SrRh₆As₄ (P6̄m2, #187) / r²SCAN / N(E) within ~0.4 eV of EF 0.457 states/eV per atom